DFT results

* tetragonal CaCoCH (P4<sub>2</sub>/mmc, #131): r2SCAN total magnetic moment per atom 0.0 μ_B/atom
* monoclinic Ca<sub>3</sub>Zr<sub>4</sub>As<sub>3</sub> (P2<sub>1</sub>/m, #11): r2SCAN total magnetic moment per atom 0.0 μ_B/atom
* orthorhombic Zn<sub>2</sub>HfO<sub>4</sub> (Pbca, #61): r2SCAN total magnetic moment per atom 0.0 μ_B/atom
* orthorhombic BaTi<sub>2</sub>PdAs<sub>4</sub> (Pmmn, #59): r2SCAN formation energy -0.9 eV/atom